Simulation summary

crystal	space group	theory	result
hexagonal YNiBi	P6_3mc	r2SCAN meta-GGA	Im ε_inter at ħω = 0.5 eV 5.5; Im ε_inter at ħω = 0.75 eV 16; Im ε_inter at ħω = 1 eV 16; Im ε_inter at ħω = 1.25 eV 13; Im ε_inter at ħω = 1.5 eV 12; Im ε_inter at ħω = 2 eV 26
tetragonal Mg2HfZrRh4	P4/mmm	r2SCAN meta-GGA	Im ε_inter at ħω = 3 eV 10; Im ε_inter at ħω = 5 eV 13
Mg8Sb	I4/mmm	r2SCAN meta-GGA	Im ε_inter at ħω = 3 eV 6.1; Im ε_inter at ħω = 5 eV 1.4
orthorhombic Zr2CuSi4	Cmcm	r2SCAN meta-GGA	Im ε_inter at ħω = 3 eV 17; Im ε_inter at ħω = 5 eV 14
orthorhombic Mg3ZrRh3	Cmmm	r2SCAN meta-GGA	Im ε_inter at ħω = 0.5 eV 60; Im ε_inter at ħω = 0.75 eV 39; Im ε_inter at ħω = 1 eV 24; Im ε_inter at ħω = 1.25 eV 21; Im ε_inter at ħω = 1.5 eV 20; Im ε_inter at ħω = 2 eV 17
BaSr	Cmmm	r2SCAN meta-GGA	Im ε_inter at ħω = 0.5 eV 45; Im ε_inter at ħω = 0.75 eV 28; Im ε_inter at ħω = 1 eV 20; Im ε_inter at ħω = 1.25 eV 15; Im ε_inter at ħω = 1.5 eV 12; Im ε_inter at ħω = 2 eV 6.8
FeRu3Si2	P4/mmm	r2SCAN meta-GGA	Im ε_inter at ħω = 0.5 eV 22; Im ε_inter at ħω = 0.75 eV 15; Im ε_inter at ħω = 1 eV 14; Im ε_inter at ħω = 1.25 eV 15; Im ε_inter at ħω = 1.5 eV 20; Im ε_inter at ħω = 2 eV 20
cubic Ba2Au6GaSi	Fm-3m	r2SCAN meta-GGA	Im ε_inter at ħω = 3 eV 16; Im ε_inter at ħω = 5 eV 4.9